First-principles data

sapphire (alumina), silicon-gallium pair (SiAl–GaAl), charge 0, spin 1/2, about C3 symmetry, nucleus: O with 4 Al at 1.82 to 2.02 Å, 4.17 Å from the atom with the most spin, mean of 3 alike by hybrid DFT (HSE06) (remark: this charge is never the stable one) => isotropic ¹⁷O hyperfine coupling a -8.96 MHz, axial ¹⁷O hyperfine coupling b (A∥ = a + 2b) -0.68 MHz, net spin on the atom (in its Voronoi cell) 0.005 electrons, net s spin on the atom (in its PAW sphere) 0.001 electrons, net p spin on the atom (in its PAW sphere) 0.003 electrons
monoclinic hafnium oxide (P2$_{1}$/c, #14), hydrogen-scandium pair ($\mathrm{H_{i}}$–$\mathrm{Sc_{Hf}}$), charge -1, spin 1/2, about C1 symmetry, nucleus: O with 4 Hf at 2.11 to 2.28 Å, 2.19 Å from the atom with the most spin by hybrid DFT (HSE06) (remark: this charge is never the stable one) => isotropic ¹⁷O hyperfine coupling a -9.47 MHz, axial ¹⁷O hyperfine coupling b (A∥ = a + 2b) -7.60 MHz, quadrupole coupling eQVzz/h of ¹⁷O -0.55 MHz, field-gradient asymmetry η 0.45, net spin on the atom (in its Voronoi cell) 0.079 electrons, net s spin on the atom (in its PAW sphere) 0.001 electrons
hafnon (hafnium silicate), phosphorus-fluorine pair (PSi–FO), charge -1, spin 1/2, about C1 symmetry, nucleus: O with 1 P at 1.78 Å and 2 Hf at 2.04 to 2.08 Å, 1.78 Å from the atom with the most spin by r²SCAN on HSE06 geometries (remark: this charge is never the stable one; in a test radical the isotropic part was over 25% off the all-electron value) => isotropic ¹⁷O hyperfine coupling a -128 MHz, axial ¹⁷O hyperfine coupling b (A∥ = a + 2b) -19.8 MHz
hexagonal lanthanum oxide (P$\bar{3}$m1, #164), yttrium-silicon pair (YLa–SiLa), charge 0, spin 1/2, about Cs symmetry, nucleus: O with 1 Y at 2.19 Å and 3 La at 2.35 to 2.43 Å, 2.19 Å from the atom with the most spin, mean of 2 alike by PBEsol on HSE06 geometries (remark: this charge is never the stable one) => isotropic ¹⁷O hyperfine coupling a -1.47 MHz, axial ¹⁷O hyperfine coupling b (A∥ = a + 2b) -3.81 MHz, quadrupole coupling eQVzz/h of ¹⁷O 0.68 MHz, net spin on the atom (in its Voronoi cell) 0.066 electrons
HfZrO4 (Pc), La on Hf's site next to Mg on Hf's site, polar orthorhombic phase, Hf and Zr in alternate (001) planes, charge 0, spin 1/2, about C1 symmetry, nucleus: O with 2 Zr at 2.09 to 2.10 Å, 1 O at 2.15 Å and 1 Hf at 2.58 Å, with the most spin by DD-PBE0 on HSE06 geometries (remark: a lower, rearranged state exists) => isotropic ¹⁷O hyperfine coupling a -42.8 MHz, axial ¹⁷O hyperfine coupling b (A∥ = a + 2b) -94.3 MHz, quadrupole coupling eQVzz/h of ¹⁷O -9.43 MHz, net spin on the atom (in its Voronoi cell) 0.595 electrons
monoclinic ZrO2 (P21/c), Sc on Zr's site next to interstitial H, charge +1, spin 1/2, about C1 symmetry, nucleus: O with 2 Zr at 2.18 to 2.21 Å and 1 Sc at 2.27 Å, with the most spin by DD-PBE0 on HSE06 geometries (remark: a lower, rearranged state exists) => isotropic ¹⁷O hyperfine coupling a -40.4 MHz, axial ¹⁷O hyperfine coupling b (A∥ = a + 2b) -118 MHz, quadrupole coupling eQVzz/h of ¹⁷O -13.9 MHz, net spin on the atom (in its Voronoi cell) 0.794 electrons
rutile tin dioxide, antimony-gallium pair (SbSn–GaSn), charge +1, spin 1/2, about Cs symmetry, nucleus: O with 1 Ga at 1.99 Å and 2 Sn at 2.07 Å, 2.8 Å from the atom with the most spin, mean of 2 alike by DD-PBE0 on HSE06 geometries => isotropic ¹⁷O hyperfine coupling a -3.30 MHz, axial ¹⁷O hyperfine coupling b (A∥ = a + 2b) -4.76 MHz, quadrupole coupling eQVzz/h of ¹⁷O 6.61 MHz, net spin on the atom (in its Voronoi cell) 0.025 electrons
B1 magnesium oxide, sodium-sodium pair (NaMg–NaMg), charge 0, spin 1, about D2h symmetry, nucleus: O with 4 Mg at 2.05 to 2.19 Å and 2 Na at 2.30 Å, with the most spin, mean of 2 alike by PBEsol on HSE06 geometries (remark: HSE06, which gave the structure, may spread the hole too far; not a gapped ground state in this method) => isotropic ¹⁷O hyperfine coupling a -5.96 MHz, axial ¹⁷O hyperfine coupling b (A∥ = a + 2b) -21.1 MHz, quadrupole coupling eQVzz/h of ¹⁷O -4.41 MHz, net spin on the atom (in its Voronoi cell) 0.378 electrons
rutile titanium dioxide (P4$_{2}$/mnm, #136), technetium on the titanium site (TcTi), charge +2, spin 1/2, about C2 symmetry, nucleus: O with 3 Ti at 1.87 to 2.00 Å, 4.6 Å from the atom with the most spin, mean of 4 alike by hybrid DFT (HSE06) => isotropic ¹⁷O hyperfine coupling a -0.88 MHz, axial ¹⁷O hyperfine coupling b (A∥ = a + 2b) -0.41 MHz, quadrupole coupling eQVzz/h of ¹⁷O 1.70 MHz, field-gradient asymmetry η 0.86, net spin on the atom (in its Voronoi cell) 0.002 electrons, net p spin on the atom (in its PAW sphere) 0.001 electrons
beta-Ga2O3 (C2/m), Ca on Ga's site next to In on Ga's site, charge 0, spin 1/2, on the Ga site with 6 O at a mean 2.00 Å and the Ga site with 6 O at a mean 2.00 Å, about C1 symmetry, nucleus: O with 3 Ga at 1.84 to 1.97 Å, 2.79 Å from the atom with the most spin by hybrid DFT (HSE06) => isotropic ¹⁷O hyperfine coupling a -13.1 MHz, axial ¹⁷O hyperfine coupling b (A∥ = a + 2b) -10.8 MHz, quadrupole coupling eQVzz/h of ¹⁷O 4.25 MHz, field-gradient asymmetry η 0.51, net spin on the atom (in its Voronoi cell) 0.060 electrons, net s spin on the atom (in its PAW sphere) 0.002 electrons
alpha-quartz silica, lead on the silicon site (PbSi), charge -1, spin 1/2, about C1 symmetry, nucleus: O with 1 Si at 1.59 Å and 1 Pb at 2.18 Å, 2.18 Å from the atom with the most spin by r²SCAN on HSE06 geometries (remark: in a test radical the isotropic part was over 25% off the all-electron value) => isotropic ¹⁷O hyperfine coupling a -120 MHz, axial ¹⁷O hyperfine coupling b (A∥ = a + 2b) -41.4 MHz
monoclinic InGaZnO$_{4}$ (IGZO) (P2/m, #10), tungsten on the gallium site (WGa), Ga and Zn ordered in rows, charge +2, spin 1/2, about Cs symmetry, nucleus: O with 1 W at 1.86 Å and 2 Zn at 2.06 Å, 1.86 Å from the atom with the most spin by DD-PBE0 on HSE06 geometries (remark: sensitive to the k-mesh) => isotropic ¹⁷O hyperfine coupling a -2.84 MHz, axial ¹⁷O hyperfine coupling b (A∥ = a + 2b) -12.4 MHz, quadrupole coupling eQVzz/h of ¹⁷O 4.69 MHz, net spin on the atom (in its Voronoi cell) 0.073 electrons
tetragonal strontium titanate, osmium on the titanium site (OsTi), charge +2, spin 1, about C1 symmetry, nucleus: O with 1 Os at 1.93 Å, 1 Ti at 2.06 Å and 2 Sr at 2.74 to 2.77 Å, 1.93 Å from the atom with the most spin by DD-PBE0 on HSE06 geometries (remark: some of the distortion may be the host's own) => isotropic ¹⁷O hyperfine coupling a -3.60 MHz, axial ¹⁷O hyperfine coupling b (A∥ = a + 2b) 6.58 MHz, quadrupole coupling eQVzz/h of ¹⁷O -4.57 MHz, net spin on the atom (in its Voronoi cell) 0.163 electrons
tetragonal germanium dioxide, hydrogen-arsenic pair ($\mathrm{H_{i}}$–$\mathrm{As_{Ge}}$), charge +1, spin 1/2, about C1 symmetry, nucleus: O with 1 H at 0.99 Å, 2 Ge at 1.95 to 1.98 Å and 1 As at 2.21 Å, 2.21 Å from the atom with the most spin by DD-PBE0 on HSE06 geometries (remark: this charge is never the stable one) => isotropic ¹⁷O hyperfine coupling a -80.5 MHz, axial ¹⁷O hyperfine coupling b (A∥ = a + 2b) -15.4 MHz, quadrupole coupling eQVzz/h of ¹⁷O 4.40 MHz, net spin on the atom (in its Voronoi cell) 0.089 electrons
cubic yttrium oxide, hydrogen-hydrogen pair ($\mathrm{H_{i}}$–$\mathrm{H_{i}}$), charge +1, spin 1/2, about C1 symmetry, nucleus: O with 4 Y at 2.21 to 2.33 Å, 2.55 Å from the atom with the most spin by PBEsol on HSE06 geometries (remark: this charge is never the stable one) => isotropic ¹⁷O hyperfine coupling a -8.49 MHz, axial ¹⁷O hyperfine coupling b (A∥ = a + 2b) -9.26 MHz, quadrupole coupling eQVzz/h of ¹⁷O -0.79 MHz, net spin on the atom (in its Voronoi cell) 0.058 electrons
tetragonal ZrSiO$_{4}$ (zirconium silicate) (I4$_{1}$/amd, #141), hydrogen-lanthanum pair ($\mathrm{H_{i}}$–$\mathrm{La_{Zr}}$), charge -1, spin 1/2, about C1 symmetry, nucleus: O with 1 Si at 1.60 Å and 2 Zr at 2.15 to 2.20 Å, 2.15 Å from the atom with the most spin by r²SCAN on HSE06 geometries (remark: this charge is never the stable one; in a test radical the isotropic part was over 25% off the all-electron value) => isotropic ¹⁷O hyperfine coupling a 1.07 MHz, axial ¹⁷O hyperfine coupling b (A∥ = a + 2b) -1.65 MHz